{"compound": "clean Cu(111) single-crystal surface", "system": "ordered monolayer of the alcohol C18H38O (R-OH → RO* + ½ H2, R = octadecyl), 3.64 molecules per nm², 1 per cell", "method": "optB88-vdW on rev-vdW-DF2 geometries", "remark": "not checked against measurements; noisy by about 0.05 eV", "work function Φ of the uncoated substrate [eV]": 5.08}
{"compound": "bare Co(0001)", "system": "ordered monolayer of the carboxylic acid C12H24O2 (R-COOH → RCOO* + ½ H2, R = undecyl), 4.76 molecules per nm², 1 per cell", "method": "optB88-vdW on rev-vdW-DF2 geometries", "remark": "not checked against measurements; noisy by about 0.05 eV", "work function Φ of the uncoated substrate [eV]": 5.24}
{"compound": "clean Mo(110) single-crystal surface", "system": "ordered monolayer of the carboxylic acid C13H26O2 (R-COOH → RCOO* + ½ H2, R = dodecyl), 4.77 molecules per nm², 1 per cell", "method": "BEEF-vdW on rev-vdW-DF2 geometries", "remark": "not checked against measurements", "work function Φ of the uncoated substrate [eV]": 4.79}
{"compound": "bare Ru(0001)", "system": "ordered monolayer of the sulfonic acid C12H26O3S (R-SO3H → RSO3* + ½ H2, R = dodecyl), 3.97 molecules per nm², 1 per cell", "method": "optB88-vdW on rev-vdW-DF2 geometries", "remark": "not checked against measurements; noisy by about 0.05 eV", "work function Φ of the uncoated substrate [eV]": 5.32}
{"compound": "clean Ta(110) single-crystal surface", "system": "ordered monolayer of the thiol C8H18S (R-SH → RS* + ½ H2, R = octyl), 3.72 molecules per nm², 2 per cell", "method": "optB88-vdW on rev-vdW-DF2 geometries", "remark": "not checked against measurements; noisy by about 0.05 eV", "work function Φ of the uncoated substrate [eV]": 4.99}
{"compound": "clean Ag(111) single-crystal surface", "system": "ordered monolayer of the thiol C6H6S (R-SH → RS* + ½ H2, R = phenyl), 3.47 molecules per nm², 1 per cell", "method": "optB88-vdW on rev-vdW-DF2 geometries", "remark": "not checked against measurements; noisy by about 0.05 eV", "work function Φ of the uncoated substrate [eV]": 4.82}
{"compound": "bare W(110)", "system": "ordered monolayer of the thiol C4H10S (R-SH → RS* + ½ H2, R = butyl), 3.54 molecules per nm², 1 per cell", "method": "optB88-vdW on rev-vdW-DF2 geometries", "remark": "not checked against measurements; noisy by about 0.05 eV", "work function Φ of the uncoated substrate [eV]": 5.05}
{"compound": "clean Pt(111) single-crystal surface", "system": "ordered monolayer of the thiol C8H18S (R-SH → RS* + ½ H2, R = octyl), 5 molecules per nm², 1 per cell", "method": "optB88-vdW on rev-vdW-DF2 geometries", "remark": "not checked against measurements; noisy by about 0.05 eV", "work function Φ of the uncoated substrate [eV]": 5.99}
{"compound": "clean Au(111) single-crystal surface", "system": "ordered monolayer of the thiol C12H26S (R-SH → RS* + ½ H2, R = dodecyl), 4.58 molecules per nm², 1 per cell", "method": "rev-vdW-DF2", "remark": "not checked against measurements; without the herringbone reconstruction", "work function Φ of the uncoated substrate [eV]": 5.44}
{"compound": "clean Ir(111) single-crystal surface", "system": "ordered monolayer of the thiol C18H38S (R-SH → RS* + ½ H2, R = octadecyl), 3.93 molecules per nm², 1 per cell", "method": "r2SCAN+rVV10 on rev-vdW-DF2 geometries", "remark": "not checked against measurements", "work function Φ of the uncoated substrate [eV]": 5.63}